Simulation summary

r2SCAN meta-GGA predicts that MgHf2ZrN4 (magnesium hafnium zirconium nitride) in No. 74 has a plasma frequency of 5.54 eV, a rms Fermi velocity of 7.85 ×10⁵ m/s, a resistivity times mean free path of 13.4 ×10⁻¹⁶ Ω m², a lowest plasma frequency of 5.39 eV, a highest plasma frequency of 5.64 eV and a resistivity times mean free path along best axis of 13.0 ×10⁻¹⁶ Ω m². r2SCAN meta-GGA predicts that Dy2Rh3Si5 (dysprosium rhodium silicide) in No. 72 has a plasma frequency of 2.72 eV, a rms Fermi velocity of 3.60 ×10⁵ m/s, a resistivity times mean free path of 25.9 ×10⁻¹⁶ Ω m², a lowest plasma frequency of 2.38 eV, a highest plasma frequency of 3.00 eV and a resistivity times mean free path along best axis of 21.6 ×10⁻¹⁶ Ω m².